DFT results

BaCaH2N2 (I41md)
functional: PET-OMAD-S (machine-learned potential)
remark: doubtful: the cell and its end members may not have kept one structure
alloy formation enthalpy from the I4mm parent compounds BaHN and CaHN: 61.99 meV/atom